{"compound": "Sc3Sb2Se", "space_group": "Immm", "method": "anisotropic Eliashberg theory in r2SCAN", "r2SCAN superconducting critical temperature from the anisotropic Eliashberg equations [K]": 0.0}
{"compound": "cubic Laves phase LuAl2", "space_group": "Fd-3m", "method": "anisotropic Eliashberg theory in r2SCAN", "r2SCAN superconducting critical temperature from the anisotropic Eliashberg equations [K]": 0.1, "observed": "superconducting temperature = 1.02 K (C15 (Cu2Mg type))"}
{"compound": "InHf3C2 MAX phase", "method": "anisotropic Eliashberg theory in r2SCAN", "r2SCAN superconducting critical temperature from the anisotropic Eliashberg equations [K]": 0.0}
{"compound": "Hg7Na", "space_group": "Fm-3m, No. 225", "method": "anisotropic Eliashberg theory in r2SCAN", "r2SCAN superconducting critical temperature from the anisotropic Eliashberg equations [K]": 1.9}
{"compound": "Nb2SiC", "space_group": "P63/mmc, No. 194", "method": "anisotropic Eliashberg theory in r2SCAN", "r2SCAN superconducting critical temperature from the anisotropic Eliashberg equations [K]": 0.4}
{"compound": "CaTi3N4", "space_group": "R-3m", "method": "anisotropic Eliashberg theory in r2SCAN", "r2SCAN superconducting critical temperature from the anisotropic Eliashberg equations [K]": 4.5}
{"compound": "Ga8Ag3Na3", "space_group": "Immm, No. 71", "method": "anisotropic Eliashberg theory in r2SCAN", "r2SCAN superconducting critical temperature from the anisotropic Eliashberg equations [K]": 1.0}
{"compound": "CdAgCs2", "space_group": "R3m, No. 160", "method": "anisotropic Eliashberg theory in r2SCAN", "r2SCAN superconducting critical temperature from the anisotropic Eliashberg equations [K]": 0.0}
{"compound": "ScHf6N8", "space_group": "Fm-3m", "method": "anisotropic Eliashberg theory in r2SCAN", "r2SCAN superconducting critical temperature from the anisotropic Eliashberg equations [K]": 1.1}
{"compound": "AuSmAs2", "space_group": "Pnma, No. 62", "method": "anisotropic Eliashberg theory in r2SCAN", "r2SCAN superconducting critical temperature from the anisotropic Eliashberg equations [K]": 0.4}
{"compound": "AlCo3Zr3", "space_group": "Cmcm, No. 63", "method": "anisotropic Eliashberg theory in r2SCAN", "r2SCAN superconducting critical temperature from the anisotropic Eliashberg equations [K]": 0.9}
{"compound": "Hf3Ge2", "space_group": "P4/mbm, No. 127", "method": "anisotropic Eliashberg theory in r2SCAN", "r2SCAN superconducting critical temperature from the anisotropic Eliashberg equations [K]": 1.0}